Computed values

Formula, Case, Method, Remark, ¹¹⁵In NMR quadrupolar coupling parameter C_Q [MHz]
In2O3 with an amorphous structure, "In atom (bonded to 6 O; 2.59 Å from the defect) at an O vacancy (charge +2; the missing O was bonded to 3 In; nearest metals In at 2.3 Å, In at 2.3 Å, In at 2.6 Å, In at 3.0 Å and In at 3.5 Å)", LAK on r2SCAN geometries, "such values missed their lab check, which had only other elements; a learned potential made the glass; includes a lasting rearrangement of the glass", 204